Simulation summary

PBEsol, harmonic predicts that ZrPdSb in P6_3mc, #186 (element: Sb) has a DFT-PBEsol per-axis ⟨u²⟩^(1/2) of Sb at T = 298 K of 0.081 Å.
PBEsol, harmonic gives half-Heusler TiIrSb in F-43m, #216 (element: Sb) a DFT-PBEsol per-axis ⟨u²⟩^(1/2) of Sb at T = 298 K of 0.064 Å.
PBEsol, harmonic gives Li3ZnSbO5 in Cm (element: Sb) a DFT-PBEsol per-axis ⟨u²⟩^(1/2) of Sb at T = 298 K of 0.063 Å.